Computed values

Crystal, Space group, Method, Debye temperature from elastic constants [K]
rhombohedral intermetallic Sr2CoAl, "R3m, rhombohedral", GGA-PBEsol, 156.3
tetragonal ordered Cd0.4Hg0.2Zn0.4Te, "I-4m2, tetragonal", GGA-PBEsol, 173.6
Cr2B3, Cmcm, r²SCAN, 1015
monoclinic intermetallic TaCr2Mo8, "C2/m, monoclinic", GGA-PBEsol, 446.4
trigonal NaRhS2 (sodium rhodium sulfide), "P-3m1, trigonal", HSE, 385.5
orthorhombic intermetallic RhPt3, "Pmmn, orthorhombic", GGA-PBEsol, 278.2
orthorhombic RuAs4 (ruthenium arsenide), "C2221, orthorhombic", DFT-LDA, 411.0
tetragonal Sr2SH2, "I4/mmm, tetragonal", GGA-PBEsol, 314.9